First-principles data

Task: estimate the DFT (PBE) result for trigonal AuCuSn$_{2}$ (P$\bar{3}$m1, trigonal) (ε$_{biax}$ = -2.4% in the (10$\bar{1}$0) plane).
Answer: calculated band gap 0.00 eV

Q: What does DFT-LDA give for orthorhombic PdNiGeSi (Pmc2$_{1}$, orthorhombic) (+2.4% [100] uniaxial strain, lateral dimensions fixed)?
A: The calculated band gap is 0.00 eV.

Task: estimate the DFT (PBEsol) result for orthorhombic In$_{2}$TeS (Fmmm, orthorhombic) (+0.8% uniaxial deformation along [001]).
Answer: calculated band gap 0.00 eV

Q: What does DFT (PBE) give for rhombohedral ScInO$_{3}$ (R32, rhombohedral) (ε$_{biax}$ = +1% in the (0001) plane)?
A: The calculated band gap is 2.47 eV.

Q: What does DFT (PBEsol) give for tetragonal RbAgS (P4/nmm, tetragonal) (in the RbNaS lattice)?
A: The calculated band gap is 0.62 eV.

Q: What does DFT-LDA give for trigonal VSn$_{3}$S$_{4}$Se$_{4}$ (P$\bar{3}$m1, trigonal) (-3% uniaxial deformation along [1$\bar{1}$00])?
A: The calculated band gap is 0.00 eV.

Q: What does HSE06@PBE give for orthorhombic Ba$_{2}$ZnBi$_{2}$ (Ibam, orthorhombic) (ε$_{biax}$ = -3% in the (010) plane) (remark: doubtful: the step to a band edge, which was taken from another method's bands, may not hold here)?
A: The calculated band gap is 0.51 eV.

Task: estimate the r2SCAN+rVV10 result for geikielite (magnesium titanate) (R$\bar{3}$, rhombohedral) (P = 6 GPa).
Answer: calculated band gap 4.15 eV
Measurements on MgTiO3 (geikielite, R-3) at ambient pressure find a band gap of 3.7 eV.

Task: estimate the DFT (PBE) result for CaTiO3 (Pm-3m) (on the lattice of SrTiO3).
Answer: calculated band gap 1.78 eV
Experiment gives unstrained CaTiO3 (Pnma) a band gap of 3.5 eV (approximate value).

Q: What does DFT (PBE) give for hexagonal Mn$_{3}$Ir (P6$_{3}$/mmc, hexagonal) (ε$_{biax}$ = +2.4% in the (10$\bar{1}$0) plane)?
A: The calculated band gap is 0.00 eV.
In experiments on unstrained Mn3Ir (L12 (AuCu3 type), Pm-3m), the band gap is 0 eV (metallic, no gap).

Q: What does r2SCAN+rVV10 give for tetragonal VTaC$_{2}$ (P4/mmm, tetragonal)?
A: The calculated band gap is 0.00 eV.

Task: estimate the DFT-LDA result for trigonal TiSn$_{3}$S$_{5}$Se$_{3}$ (P3m1, trigonal) (+2.4% [1$\bar{1}$00] uniaxial strain, lateral dimensions fixed) (remark: doubtful: the cells may differ in a second way, such as a distortion that only some of them made, so their differences needn't come from the stated change).
Answer: calculated band gap 0.26 eV

Q: What does HSE06 hybrid DFT give for monoclinic YScSi$_{2}$O$_{7}$ (C2, monoclinic)?
A: The calculated band gap is 6.61 eV.

Task: estimate the DFT (PBEsol) result for Magnéli phase V$_{5}$O$_{9}$ (P$\bar{1}$, triclinic) (ε$_{biax}$ = +0.8% in the (001) plane).
Answer: calculated band gap 0.00 eV
Measurements on unstrained V5O9 (P-1) find a band gap of 0.2 eV.

Q: What does PBEsol+D3 give for orthorhombic In$_{6}$AlBN$_{2}$P$_{6}$ (Imm2, orthorhombic) (+2.25% [010] uniaxial strain, lateral dimensions fixed)?
A: The calculated band gap is 0.00 eV.

Q: What does DFT (PBEsol) give for monoclinic CoNiSiS$_{4}$ (Cm, monoclinic)?
A: The calculated band gap is 0.00 eV.